Computed values

Randomly placed W atoms on Zr sites in ZrN (space group Fm-3m) (2.9 per 100 lattice sites, or 6% of the Zr sites) was studied in GGA-PBEsol, where its typical nearest-neighbour W–W separation equals 4.88 Å, its typical shortest W–Zr distance for each W atom equals 3.08 Å, its typical shortest W–N distance for each W atom equals 2.21 Å, its typical nearest-neighbour Zr–Zr separation equals 3.18 Å, its typical shortest Zr–N distance for each Zr atom equals 2.25 Å and its typical nearest-neighbour N–N separation equals 3.18 Å.